| Formula | Space group | Case | Method | Remark | Result |
|---|---|---|---|---|---|
| reaction in water of the OH⁻ anion with the silicon nitride model compound Si(NHSiH3)2(OH)-NHSiH3 to break the Si–N bond | - | extra explicit waters: 3, etchant: 1 M, mechanism: associative | ωB97M-V/SMD//B3LYP-D4 | this method missed its lab check; ωB97M-V's Si-N barriers are far below those from measured etch rates | effective activation Gibbs energy at 25 °C (maximum rise above the lowest preceding minimum, reactants included) 58.7 kJ mol⁻¹; log10 of the pseudo-first-order Eyring rate constant per bond in s⁻¹ at 25 °C and 1 mol/L etchant 2.5; decimal logarithm of the second-order Eyring rate coefficient per bond in dm³ mol⁻¹ s⁻¹ at 25 °C and infinite dilution 4.1 |
| indium zinc oxide (amorphous, 1 In per 3 Zn) | - | Zn atom (bonded to 4 O; 3.79 Å from the defect) at interstitial H (charge -1; as a hydroxyl; nearest metals Zn at 2.2 Å, Zn at 2.3 Å, In at 2.5 Å, In at 2.6 Å and In at 2.6 Å) | r²SCAN | such values missed their lab check; a learned potential made the glass; it may ionize in a larger cell; metals trap two of the electrons, and in HSE06 such forms are almost never as stable as charge +1; includes a lasting rearrangement of the glass | ⁶⁷Zn quadrupolar coupling constant C_Q 22.2 MHz; ηQ 0.23 |
| OH-terminated a-MoO3 (4.1 OH/nm²) as a model for molybdenum native oxide | - | reaction O-H* + MoCl5 → O-MoCl4* + HCl at a full inhibitor layer of ethanol (bound by EtOH + OH* → C2H5O* + H2O; 3.4 per nm²), less one molecule per cell,, surface cell area 1.46 nm², p = 10 Pa | transition-state theory on optB88-vdW//r2SCAN+rVV10 | not checked against measurements; a structure isn't fully relaxed; from a constrained structure, not a true saddle; its electronic state is in doubt; one patch of a glass that a learned potential made; the top may be a constrained point on the way into the layer; with estimated vibrations | Arrhenius activation energy at 400 °C, relative to the adsorbed state 0.52 eV; log10 of the surface reaction rate constant relative to the adsorbed state, k in s⁻¹, T = 400 °C 10.0; log10 of the backward rate constant (s⁻¹) at 400 °C 13.1; log10 γ (γ = reaction probability per collision) at 400 °C 0.0 |
| gas-phase dissociative electron attachment e⁻ + BuPO3H2 → nBu⁻ + PO(OH)2 | - | parent molecule: butylphosphonic acid | CCSD(T)//ωB97X-D3(BJ) | not checked against measurements | 0 K thermochemical threshold energy 3.95 eV |
| a-SiO2 functionalized with OH at 4.1 groups/nm² | - | O atom (in C4H11O2Si; bonded to C and Si) of the adsorbed product of the step O-Si(nPr)(OMe)2* + H2O → O-Si(nPr)(OH)(OMe)* + MeOH (earlier: Si(nPr)(OMe)3 binds at O-H and loses OMe as MeOH), areal coverage of 0.69 per square nanometer | PBEsol ΔSCF on r2SCAN+rVV10 geometries | its lab check passed, but had no case like this; one small patch, and a learned potential made the glass; the surface is metastable, as it has a lower form; the product may have lower forms | BE(O 1s) relative to E_vac of the surface prior to adsorption (single-line experimental calibration) 537.85 eV; O 1s BE shift from the substrate signal -0.31 eV |
| Ti(Hf) substitutional point defect at the 180° domain wall with (010) wall plane in FE orthorhombic Pca2_1 Hf0.5Zr0.5O2 | - | Pbca-type DW (tetragonal-mode reversal, no polar-layer shift), alternating (001) cation planes, charge state 0, defect site (0, 0, 0) of the nonpolar parent, 53 Å² of DW per defect | r2SCAN on r2SCAN+rVV10 geometries | not checked against measurements | defect–domain-wall binding energy (positive = attractive) -0.004 eV; absolute energy difference between the two domains 0.000 eV |
| clean m-HfO2(-111) | - | surface Hf atom (bonded to 6 O, and to O of the adsorbate; 1.3 Å below the adsorbate-free surface's top heavy atom) beside intact adsorbed MeOH, areal coverage of 0.76 per square nanometer | r2SCAN ΔSCF on r2SCAN+rVV10 geometries | its lab check passed, but had no case like this; its calibration, in a metal, may not carry over; less sure for a transition metal in a compound | BE(Hf 4f7/2) relative to E_vac of the surface prior to adsorption (single-line experimental calibration) 21.65 eV |
| pristine (100) surface of TiN | - | bis(ethylcyclopentadienyl)ruthenium adsorbed on a full inhibitor layer of benzenethiol (bound by PhSH → C6H5S* + ½ H2; 2.8 per nm²), simulation cell cross-section 1.78 nm² | transition-state theory on rev-vdW-DF2//r2SCAN+rVV10 | not checked against measurements; with estimated vibrations | Ea(molecular desorption, 250 °C) in the Arrhenius rate law 0.61 eV; log10 of the molecular desorption rate constant in s⁻¹ at 150 °C 10.9; log10 of the molecular desorption rate constant in s⁻¹ at 250 °C 12.4 |
| reaction W(CH3C(CH2)(CH3)N)((CH3)3CN)(N(CH3)2)2* → W((CH3)3CN)(N(CH3)2)2* + CH3C(CH2)(CH3)N* on Si-terminated tetragonal WSi2(112) | - | - | harmonic transition-state theory on RPBE//rev-vdW-DF2 | - | log10 of the rate constant of the forward reaction in s⁻¹ at 200 °C -7.4; log10 of the rate constant of the forward reaction in s⁻¹ at 300 °C -4.0; log10 of the rate constant of the forward reaction in s⁻¹ at 400 °C -1.6; log10 of the site-normalized backward rate constant in s⁻¹ at unit coverages, 300 °C -17.2 |
| Ge(001)-2x1:Cl | - | neutral In atom on Ge's site, periodic surface cell, 1.28 nm² | r2SCAN+rVV10 | this method missed its lab check | ΔE(9→6), negative when favorable -0.02 eV; segregation energy from the ninth atomic layer to the top atomic layer, with that site's Cl gone to the gas as ½ Cl2 (negative if favourable) 1.35 eV |
| CaF2-type CoSi2 | - | molybdenum on the cobalt site | r²SCAN | not checked against measurements | Ω_rel 10.0 Å3; biaxial strain coefficient of the defect formation energy ((001) plane, tensile positive), lowest value over all orientations -298 meV/%; biaxial strain coefficient of the defect formation energy ((001) plane, tensile positive), highest value over all orientations 2 meV/%; strain sensitivity of the defect formation energy under [100] uniaxial tensile stress, signed minimum over orientations -93 meV/%; strain sensitivity of the defect formation energy under [100] uniaxial tensile stress, signed maximum over orientations 94 meV/% |
| reaction NH3* → NH2* + H* on Ru(0001) precovered with 1.3 chd per nm² | - | 1.59 nm² cell, chd: 1,3-cyclohexadiene | rev-vdW-DF2 | this method missed its lab check on clean surfaces' barriers; the search may have missed a lower arrangement of the layer; any barrier to entering the layer is left out | apparent activation energy relative to the gas-phase reactant 0.18 eV |
| the reaction RhO(CH2CHCH2)* → Rh(CH2CHCH2)* + O* on Rh(111) | - | - | harmonic transition-state theory on RPBE//rev-vdW-DF2 | - | log10 of the rate constant of the forward reaction in s⁻¹ at 200 °C 11.8; log10 of the rate constant of the forward reaction in s⁻¹ at 300 °C 11.9; log10 of the rate constant of the forward reaction in s⁻¹ at 400 °C 12.0; log10 of the site-normalized backward rate constant in s⁻¹ at unit coverages, 300 °C 10.6 |
| bare, unpassivated (100) MgO | - | O atom (bonded to Mo, and to Mg of the surface; O-Mo 1.72 Å, O-surface Mg 2.13 Å) of intact adsorbed MoO2Cl2, areal coverage of 0.71 per square nanometer | r2SCAN on r2SCAN+rVV10 geometries | a bond of the surface opens; less sure, as electrons probably drifted into a level that the hole pulls down | QTAIM charge of O in the presence of the core hole, including the hole's charge -0.63 e; Bader electrons gained by the adsorbate upon core-hole creation (overestimates the charge transfer) 0.32 |
| Co(NO) adsorbed on Al/Co-terminated CoAl(110) | - | - | r2SCAN+rVV10//rev-vdW-DF2 | the same calculation in rev-vdW-DF2 missed its lab check; the energy of spin polarization is rev-vdW-DF2's; the slab's lower magnetic state isn't used | formation energy referenced to solid Co and gas-phase NH3, H2O and H2 3.22 eV |
| Sn_i in amorphous TiN | - | geometry-optimized from the largest cavities, site average | PBEsol on r2SCAN geometries | not checked against measurements; a learned potential made the glass; the glass settled further at some sites | solution energy referenced to bulk Sn 1.02 eV |
| Au(001)/P4mm-KNbO3(001)/Au(001) junction in short circuit | - | 17 cation planes thick, ending in KO, fcc Au strained to fit the film, abrupt single-domain model | RPBE on r2SCAN+rVV10 geometries | the same calculation in HSE06 missed its lab check; a band edge is near the Fermi level in r2SCAN+rVV10, so carriers may spill into the film | electron SBH at the interface on the tail side of the polarization vector 1.56 eV; electron barrier Φe at the interface with positive bound polarization charge 1.21 eV; Φp (P pointing away from the interface) 0.08 eV; depth of the valence-band maximum below the electrode Fermi level (P toward the interface) 0.43 eV |
| gaseous W(CO)5(OH2) | - | name: aquapentacarbonyltungsten | ωB97M-V//ωB97X-D3(BJ) | - | C 2p character of the excess-electron orbital in the fragmented anion 42 %; O 2p character of the excess-electron orbital in the fragmented anion 21 %; W 5d character of the excess-electron orbital in the fragmented anion 19 %; W 6s character of the excess-electron orbital in the fragmented anion 4 %; proportion of the fragmented anion's extra-electron orbital not accounted for by shells occupied in the isolated atoms 7 %; excess-electron orbital RMS radius, dissociated anion 2.2 angstrom |
| gas-phase reaction GeMe3(CH2Ph) → GeMe3 + CH2Ph | - | - | r2SCAN-D4//PBE0-D3(BJ) | - | bond dissociation enthalpy at 298 K 259.6 kJ mol⁻¹ |
| clean Si(001)-2×1 | - | reaction SiH3CH3(g) → SiH2CH3* + H* (dissociative adsorption; SiH2CH3 goes to the Sn atom and H to the Si atom) at the two atoms of one dimer (bare Si and bare Sn), 2.36 nm² cell | r2SCAN+rVV10 | not checked against measurements | energy of adsorption before reaction, with negative values for bound states -0.64 eV; ΔE_rxn from the separated reactants to the product, at the most favourable site found -1.76 eV |
| TiSi2 | Fddd | unsupported 1.24-nm-thick nanosheet with (111) faces, made, cell axes a, b, c in order of increasing length, atomic layers: 20, termination: Si on both faces, unrelaxed outermost Si–Si interlayer spacing: 0.28 Å, temperature: 300 K, transport direction: [1-10] | PBEsol on rescaled r2SCAN geometries | not checked against measurements; partly reconstructed from the ideal cut | conductance per unit width in the ballistic limit 7.27 G₀/nm; specific ballistic conductance Gb/A 0.456 ×10¹⁵ S/m²; ballistic conductance per area normalized to the bulk value 0.731; bulk-normalized conductivity (CRTA, same τ as bulk) 0.382 |
| 4H-SiC | - | iron interstitial, 4H polytype, charge +1, spin 3/2, about C3v symmetry, nucleus: Si with 4 C at 1.88 to 1.90 Å, 3.87 Å from the atom with the most spin, mean of 3 alike | PBEsol on HSE06 geometries | - | N↑ − N↓ in the atom's Voronoi cell 0.013 electrons |
| an isolated pair of neutral Be and As atoms | - | lowest electronic state found, relative to the separate atoms | scalar-relativistic Hartree-Fock | not checked against measurements | V(r = 0.1 Å) 9247.1 eV; V(r = 0.125 Å) 6419.9 eV; V(r = 0.15 Å) 4647.5 eV; V(r = 0.2 Å) 2642.2 eV; V(r = 0.25 Å) 1639.5 eV; V(r = 0.3 Å) 1095.7 eV |
| Si dangling bond (backed by three O) with added H near the interface of SiO2 on Si0.75Ge0.25(110) strained to Si | - | z = 4.3 Å into amorphous SiO2, with z = 0 at interface 2 | HSE | one site in one model; shallow levels aren't counted; a lower structure may be missing | sole stable charge state within the Si0.75Ge0.25 band gap 0.00 e |
| a-InGaZnO (In:Ga:Zn = 1:3:2) | - | Zn atom (bonded to 4 O; 2.28 Å from the defect) at interstitial H (charge -1; as a hydroxyl; nearest metals Zn at 2.3 Å, Ga at 2.4 Å, Ga at 2.4 Å, In at 2.8 Å and In at 3.2 Å) | r²SCAN | such values missed their lab check; a learned potential made the glass; metals trap two of the electrons, and in HSE06 such forms are almost never as stable as charge +1; includes a lasting rearrangement of the glass | ⁶⁷Zn quadrupolar coupling constant C_Q -26.6 MHz; ηQ 0.83 |
| adsorbed XeF2 on a fluorinated α-Al2O3 (0001) surface carrying 15.3 bridging F atoms per nm² | - | molecularly adsorbed at 0.73 per nm² | ωB97M-V//r2SCAN+rVV10 | not checked against measurements | E_ads (negative for stable adsorption) -0.27 eV |
| nitrogen incorporated in place of oxygen in an amorphous In-Zn-O network (In-to-Zn ratio of 1 to 1) | - | O site, d(O–Zn) = 1.93, 1.95, 2.18 Å and d(O–In) = 2.05 Å in the defect-free cell | DD-PBE0 | a learned potential made the glass; not checked against measurements, and a related check on crystals missed; a single hole may be bound too weakly; one site in one model | effective correlation energy U_eff -0.15 eV |
| fragmentation of adsorbed CHCCHCHC into CCHCHC and CH adspecies on Si-terminated NbSi2(10-12) | - | - | RPBE//rev-vdW-DF2 | not checked against measurements | energy change of the surface reaction, each species adsorbed on its own -0.30 eV |
| the aqueous cleavage of the Si-O bond of Si(OH)2-O in the ring Si(OH)2O(SiH2O)3 (a cluster model of SiO2) by water (helped by H3PO4) | - | 3 further explicit waters, etchant at 1 mol/L, associative path | PBE0-D3(BJ)/SMD//B3LYP-D4 | this method missed its lab check | Gibbs free energy of the reactant complex relative to the separated reactants at 25 °C 15.7 kJ mol⁻¹; ΔG of the first intermediate (adduct) vs. separated reactants at 25 °C 86.7 kJ mol⁻¹; relative Gibbs energy of the adduct INT2 (25 °C, separated reactants as zero) 92.4 kJ mol⁻¹; TS3 free energy vs. free reactants (Si-O bond rupture, 25 °C) 94.5 kJ mol⁻¹; ΔG(separated reactants → product complex) at 25 °C 19.2 kJ mol⁻¹ |
| polar o-phase of ZrO2 (Pca2₁) | - | (011)-oriented film, ε = -1% (biaxial), monodomain, x1 along the long cell axis, x3 along P referenced to fluorite | LDA | not checked against measurements | d33,eff of a clamped film along the film normal -1.67 pm/V |
| Heusler ScCu2In | - | - | RPBE | not checked against measurements | ballistic conductance per unit area across the (001) plane 0.527 ×10¹⁵ S/m²; ballistic conductance per unit area across the (110) plane 0.534 ×10¹⁵ S/m²; ballistic conductance per unit area across the (111) plane 0.572 ×10¹⁵ S/m²; ballistic conductance per area, mean over all planes 0.546 ×10¹⁵ S/m² |
| indium gallium oxide (amorphous, 1 In per 1 Ga) | - | O atom (bonded to 3 In and 1 Ga; 3.66 Å from the defect) at an O vacancy (charge +2; the missing O was bonded to 3 In; nearest metals In at 1.9 Å, In at 2.3 Å, In at 2.4 Å, In at 3.1 Å and Ga at 3.2 Å) | r²SCAN | such values missed their lab check; a learned potential made the glass | ¹⁷O quadrupole coupling constant (C_Q) 3.31 MHz; ηQ 0.37 |